Simulation summary

1. lutetium tantalate (space group Cmmm, orthorhombic): PBE (remark: doubtful: it includes the strain energy of another functional's geometry) formation energy -3.10 eV/atom
2. Zn7S4Se3 (space group R3m, rhombohedral), R3m atomic arrangement with 14% mixed pairs: LDA formation energy -0.82 eV/atom
3. Ni3CoSi4 (space group Pm, monoclinic): r²SCAN+rVV10 formation energy -0.49 eV/atom
4. Ta2SSe3 (space group R3m, rhombohedral): PBE+D3(BJ) formation energy -0.91 eV/atom
5. CuGe2Sn3O6 (space group P4mm): PBE (remark: doubtful: it includes the strain energy of another functional's geometry) formation energy -1.03 eV/atom
6. Ag3Ni3Mo2 (space group Pm, monoclinic): PBE (remark: doubtful: it includes the strain energy of another functional's geometry) formation energy 0.41 eV/atom
7. FeTiBi2O6 (space group Amm2, orthorhombic): revTPSS (remark: doubtful: it includes the strain energy of another functional's geometry) formation energy -1.64 eV/atom
8. PtNiSi (space group Pm): PBEsol formation energy -0.65 eV/atom
9. Sc3AlN4 (space group Cmmm): PET-OMat-S (machine-learned potential) formation energy -1.71 eV/atom
10. NiRuGeSi (space group Pmn21, orthorhombic): LDA (remark: doubtful: it includes the strain energy of another functional's geometry) formation energy -0.49 eV/atom
11. PbLiBr3 (space group Pm-3m, cubic): LDA (remark: doubtful: it includes the strain energy of another functional's geometry) formation energy -1.03 eV/atom
12. Al2In3BAs6 (space group Cm, monoclinic): rSCAN (remark: doubtful: it includes the strain energy of another functional's geometry) formation energy -0.26 eV/atom
13. Pb2SnFe6Si3 (space group P3m1, trigonal): PBE formation energy 0.03 eV/atom
14. CdHgSeTe (space group I-4m2, tetragonal): PBEsol formation energy -0.31 eV/atom
15. Al2GaSb3 (space group Imm2, orthorhombic): PBE (remark: doubtful: it includes the strain energy of another functional's geometry) formation energy -0.17 eV/atom
16. ScYLa2O6 (space group P3m1, trigonal): vdW-DF (remark: doubtful: it includes the strain energy of another functional's geometry) formation energy -3.64 eV/atom